normal Al-O bond near the interface of a-HfO2 on a-Al2O3 (1.3 Å into the amorphous Al2O3 from interface 1, total charge 0, reaction: Al-O + H2 → Al-H + H-O) was studied in RPBE (remark: one path at one site in one model; the bonds that change differ from those named; not checked against measurements), where its EIS − E(site⁰) − E(H2, gas) equals 1.29 eV, its relative energy of the transition state (zero: separated neutral site and H2 gas molecule) equals 2.49 eV and its final-state energy, EFS, with the bare neutral site and H2 in the gas phase as the energy zero equals 2.49 eV.